## ScCaAsO in Pmma, No. 51, substitutional P impurity at the O site, 1 in 8
r2SCAN+D3(BJ)-ATM results
energy of substitution: 6.97 eV

## SnHgRb2Te4 in I-42m, No. 121, substitutional Cs impurity at the Rb site, 1 in 8
SevenNet-l3i5+D3(BJ) (machine-learned potential) results
energy of substitution: 0.04 eV

## RhLiCs2Cl6 in P-3m1, No. 164, substitutional S impurity at the Cl site, 1 in 18
MACE-MPA-0+D3(BJ) (machine-learned potential) results
energy of substitution: 1.99 eV

## Ag2PdCa3 in P4/mmm, No. 123, substitutional Pt impurity at the Pd site, 1 in 4
AM05 results
remark: doubtful: it includes the strain energy of another functional's geometry
energy of substitution: -0.36 eV

## Cu4YMg in F-43m, No. 216, substitutional Ni impurity at the Cu site, 1 in 16
MACE-MPA-0 (machine-learned potential) results
energy of substitution: -0.23 eV

## Ge2N2O in Cm, No. 8, substitutional Zn impurity at the Ge site, 1 in 12
DFT-r2SCAN results
energy of substitution: 4.12 eV

## Al12Mo2TiTa in Fmmm, No. 69, substitutional Si impurity at the Al site (next to 8 Al and 4 Mo), 1 in 24
DFT-r2SCAN results
energy of substitution: 0.77 eV

## Sc2Pt8As in P4/mmm, Ge substituting for As, 1 in 4
DFT-HSE06 results
remark: doubtful: it includes the strain energy of another functional's geometry
energy of substitution: -0.31 eV

## Zn3Al2Sn3N8 in Pm, Ge substituting for Sn (site 1 of 3), 1 in 6
DFT-r2SCAN results
energy of substitution: -0.96 eV

## NbTa2CN2 in Cm, No. 8, substitutional Hf impurity at the Ta site (site 2 of 4), 1 in 12
r2SCAN+SOC results
energy of substitution: 0.22 eV

## Al8Ni3 in C2/m, No. 12, substitutional Cu impurity at the Ni site (next to 12 Al), 1 in 9
vdW-DF-C09 results
remark: doubtful: it includes the strain energy of another functional's geometry
energy of substitution: 0.70 eV

## Al3Ga5As7Sb in Pm, No. 6, substitutional In impurity at the Al site (site 1 of 3), 1 in 6
PBEsol+D3(BJ) results
remark: doubtful: it includes the strain energy of another functional's geometry
energy of substitution: 0.53 eV

## AlGa2Ir3 in P4/mmm, No. 123, substitutional Sn impurity at the Ga site, 1 in 8
DFT-PBEsol results
energy of substitution: 1.23 eV

## PbLaO2Cl in P2_1/m, No. 11, substitutional Ba impurity at the La site, 1 in 6
DFT-PBEsol results
energy of substitution: 3.32 eV

## Hg2Cd3MgS6 in Cm, No. 8, substitutional Al impurity at the Hg site (site 1 of 2), 1 in 6
r2SCAN+rVV10 results
remark: doubtful: it includes the strain energy of another functional's geometry
energy of substitution: -1.61 eV

## PtRu in P4/nmm, No. 129, substitutional Zn impurity at the Pt site, 1 in 16
DFT-HSE06 results
energy of substitution: -0.51 eV

## SnHgAg2STe3 in Cm, No. 8, substitutional Pb impurity at the Sn site, 1 in 4
MACE-MPA-0+D3(BJ) (machine-learned potential) results
energy of substitution: 0.61 eV

## NbSn3S8 in P3m1, Br substituting for S (site 3 of 8), 1 in 24
rVV10 results
remark: doubtful: the cells may differ in a second way, such as a distortion that only some of them made, so their differences needn't come from the stated change
energy of substitution: -0.09 eV

## ordered PbSe0.625Te0.375 in C2/m, No. 12, substitutional Sb impurity at the Te site (site 1 of 2), 1 in 9
DFT-r2SCAN results
energy of substitution: 1.65 eV

## WC-type TaN, substitutional Sc impurity at the Ta site, 1 in 18
r2SCAN-L results
remark: doubtful: it includes the strain energy of another functional's geometry
energy of substitution: 0.08 eV

## ZnAuCsTe2 in C2/m, No. 12, substitutional Cu impurity at the Zn site, 1 in 6
SevenNet-0 (machine-learned potential) results
energy of substitution: 0.75 eV

## CuAu-ordered InCuS2, substitutional Pt impurity at the Cu site, 1 in 8
DFT-PBEsol results
energy of substitution: 1.41 eV

## Ga3Al3PAs5 in P1, S substituting for As (site 2 of 5), 1 in 10
DFT-HSE06 results
remark: doubtful
energy of substitution: 0.58 eV

## 4Hb-TaS2, substitutional Te impurity at the S site (site 1 of 2), 1 in 24
PET-OMat-S (machine-learned potential) results
remark: doubtful: it includes the strain energy of another functional's geometry
energy of substitution: 1.13 eV